First-principles data

We ran r²SCAN with the gap of HSE06, with independent particles on ReAlGe (P4/nmm) and found that its film extinction coefficient at 193 nm is 3.70, its thin-film refractive index (n) at λ = 193 nm is 2.98 and its layer thickness d (OD = 3, λ = 193 nm) is 26 nm. When lead scandium antimonate (Pa-3) is calculated with r²SCAN with the gap of HSE06, with independent particles, the film extinction coefficient at 193 nm is 1.39 and the thin-film refractive index (n) at λ = 193 nm is 2.76. When GeSeS (I2_12_12_1) is calculated with r²SCAN with the gap of HSE06, with independent particles, the film extinction coefficient at 193 nm is 1.99 and the thin-film refractive index (n) at λ = 193 nm is 2.17. When lead hafnate (I4/m) is calculated with r²SCAN with the gap of HSE06, with independent particles, the film extinction coefficient at 193 nm is 1.01 and the thin-film refractive index (n) at λ = 193 nm is 2.59. We ran r²SCAN, with independent particles on ReFeB (Pnma) and found that its film extinction coefficient at 193 nm is 2.25, its thin-film refractive index (n) at λ = 193 nm is 1.89 and its layer thickness d (OD = 3, λ = 193 nm) is 47 nm. When Bi5Pd2Ge3Sb5O30 (C2) is calculated with r²SCAN+rVV10 with the gap of HSE06, with independent particles, the film extinction coefficient at 193 nm is 1.17 and the thin-film refractive index (n) at λ = 193 nm is 2.19. When La6MgCo2 (Immm) is calculated with r²SCAN, with independent particles, the film extinction coefficient at 193 nm is 1.74 and the thin-film refractive index (n) at λ = 193 nm is 0.77. When ordered Ga0.5Al1.5S3 (P1) is calculated with r²SCAN with the gap of HSE06, with independent particles, the film extinction coefficient at 193 nm is 1.19 and the thin-film refractive index (n) at λ = 193 nm is 2.97. When Fe5RhO9 (P3c1) is calculated with r²SCAN with the gap of HSE06, with independent particles, the film extinction coefficient at 193 nm is 1.37 and the thin-film refractive index (n) at λ = 193 nm is 1.93. When Zr5Si3O (P63/mcm) is calculated with r²SCAN, with independent particles, the film extinction coefficient at 193 nm is 2.27, the thin-film refractive index (n) at λ = 193 nm is 2.04 and the layer thickness d (OD = 3, λ = 193 nm) is 46 nm.